Relaxed structures from a DFT study of the aqueous cleavage of the Ge-O bond of Ge(OH)3-OGe(OH)3 (a cluster model of GeO2) by water; 4 further explicit waters

They can include metastable forms and fragments. Learned potentials proposed many of the starting structures.

The reactants' complex (2 Ge, 16 H and 12 O atoms, singlet), relaxed in B3LYP-D4 in a continuum of water:
30
pbc="F F F"
O 1.616 -1.139 -0.915
Ge -0.125 -1.479 -0.913
O -0.847 -1.44 -2.527
O -0.197 -3.109 -0.207
O -1.053 -0.332 0.062
Ge -0.755 0.695 1.483
O -1.068 -0.215 2.968
O -1.888 2.036 1.433
O 0.911 1.331 1.437
O -0.677 1.343 -2.769
O 0.297 -2.574 2.559
O 1.609 1.573 -1.231
O -2.493 2.641 -1.124
O 2.435 -0.903 1.778
H 1.773 -0.185 -1.136
H -0.886 -0.491 -2.806
H -1.061 -3.538 -0.326
H -0.622 -1.097 2.922
H -2.109 2.29 0.493
H 1.547 0.59 1.645
H -0.568 1.753 -3.641
H 0.177 1.498 -2.294
H 0.298 -3.337 3.158
H 0.081 -2.927 1.668
H 1.407 1.672 -0.27
H 2.36 2.157 -1.418
H -2.41 3.588 -1.314
H -1.856 2.2 -1.737
H 2.317 -1.09 0.821
H 1.788 -1.509 2.2

The products' complex (2 Ge, 16 H and 12 O atoms, singlet), relaxed in B3LYP-D4 in a continuum of water:
30
pbc="F F F"
O -3.209 1.992 1.515
Ge -1.782 1.477 0.597
O -2.154 0.165 -0.543
O -0.52 1 1.76
O -1.35 2.928 -0.312
Ge 2.145 -1.002 -0.026
O 2.135 -1.901 1.492
O 1.772 0.697 0.351
O 3.748 -1.187 -0.772
O -0.402 0.052 -2.639
O -0.33 -1.571 2.656
O -1.404 -2.293 0.2
O 0.916 2.206 -1.708
O 1.003 -1.738 -1.166
H -3.669 1.254 1.945
H -1.932 -0.75 -0.195
H 0.358 0.908 1.299
H 1.273 -1.81 1.975
H 1.573 1.26 -0.445
H 4.457 -0.789 -0.24
H -1.154 0.121 -1.998
H -0.787 -0.169 -3.5
H -0.5 -0.611 2.497
H -0.522 -1.74 3.59
H -1.127 -2.194 1.138
H -0.556 -2.254 -0.295
H 1.469 2.747 -2.291
H -0.524 2.788 -0.838
H 0.568 -1.089 -1.781
H 0.506 1.502 -2.268

An intermediate (2 Ge, 16 H and 12 O atoms, singlet), relaxed in B3LYP-D4 in a continuum of water:
30
pbc="F F F"
O 0.419 1.525 -1.816
Ge -1.11 1.175 -0.978
O -1.577 2.441 0.167
O -2.406 1.15 -2.172
O -0.998 -0.359 -0.095
Ge 0.061 -1.784 -0.303
O 1.548 -1.692 -1.31
O -0.151 -3.076 0.921
O -1.045 -2.585 -1.55
O -0.041 0.085 3.225
O 1.365 -0.897 1.118
O 2.22 1.504 0.268
O -2.129 -1.153 -3.556
O 0.428 2.534 2.043
H 1.169 1.54 -1.174
H -0.895 2.549 0.876
H -1.691 -1.707 -2.855
H 1.347 -2.001 -2.208
H 0.445 -2.962 1.677
H -0.736 -3.467 -1.806
H -0.978 -0.169 3.218
H 0.272 -0.11 4.123
H 0.864 -0.597 1.92
H 1.788 -0.068 0.764
H 3.139 1.81 0.301
H 1.719 2.029 0.941
H -2.342 0.332 -2.739
H -1.466 -1.058 -4.256
H 0.255 1.735 2.596
H 0.524 3.276 2.659

An intermediate (2 Ge, 16 H and 12 O atoms, singlet), relaxed in B3LYP-D4 in a continuum of water:
30
pbc="F F F"
O 1.13 -0.974 -1.387
Ge -0.541 -1.502 -0.984
O -0.468 -2.976 -0.02
O -1.452 -1.937 -2.445
O -1.32 -0.139 -0.16
Ge -1.509 1.599 -1.036
O -2.431 2.186 0.402
O 0.331 1.687 -1.04
O -2.282 0.709 -2.424
O -1.715 3.219 -1.926
O -0.365 0.028 2.189
O 1.611 1.394 1.369
O 0.897 -2.255 2.266
O 2.817 -1.072 0.786
H 1.122 -2.779 3.05
H 0.016 -2.836 0.83
H -1.889 -1.105 -2.74
H -2.545 1.487 1.064
H 0.618 2.461 -1.55
H -2.474 1.323 -3.15
H -1.554 3.968 -1.333
H -0.832 -0.056 1.263
H 0.444 0.644 1.968
H 0.052 -0.878 2.358
H 1.213 1.582 0.482
H 2.226 0.644 1.202
H 1.748 -1.946 1.86
H 1.103 0.011 -1.425
H 2.323 -1.135 -0.068
H 3.726 -1.351 0.599

An intermediate (2 Ge, 16 H and 12 O atoms, singlet), relaxed in B3LYP-D4 in a continuum of water:
30
pbc="F F F"
O 3.35 -0.397 -0.912
Ge 2.041 0.153 0.129
O 2.552 -0.038 1.806
O 1.613 1.813 -0.297
O 0.635 -0.953 -0.179
Ge -0.205 -1.552 -2.016
O -0.92 -2.923 -1.11
O 1.522 -1.567 -2.531
O -1.046 0.05 -1.939
O -1.043 -0.886 1.783
O -0.817 -2.083 -3.662
O -0.42 2.637 1.318
O -2.309 1.009 0.253
O 0.466 0.938 3.256
H 2.925 -0.882 -1.66
H 1.873 0.328 2.43
H 0.887 2.172 0.277
H -0.687 -2.927 -0.169
H 1.592 -1.775 -3.477
H -1.557 0.183 -2.754
H -1.682 -0.26 1.372
H -0.574 -0.345 2.457
H -0.029 -0.946 0.602
H -1.759 -2.312 -3.64
H -1.206 2.168 0.936
H -0.656 3.576 1.37
H -1.914 0.671 -0.592
H -3.236 1.215 0.062
H 0.141 1.694 2.709
H 0.463 1.238 4.178
